When Sc$_{2}$Hf$_{6}$AsP$_{3}$ (space group Amm2) (using the Sc$_{2}$Ti$_{6}$AsP$_{3}$ cell parameters) is calculated with TM, the density of states within about 0.4 eV of the Fermi level is 0.510 states/eV per atom.

When tetragonal TiIr is calculated with SevenNet-l3i5 (machine-learned potential), the formation energy is -0.87 eV per atom.

We ran MEAM (force field) on MnNi$_{10}$ (space group C2/m) (ε_[010] = +1.2%, uniaxial) and found that its energy relative to the unstrained cell is 0.713 meV/atom and its uniaxial stress, positive in tension is 1.742 GPa.

We ran SevenNet-0 (machine-learned potential) on Cs2NaAgF6 (space group Fm-3m) and found that its lowest optical phonon at the zone centre (negative if imaginary) is 52.65 cm⁻¹.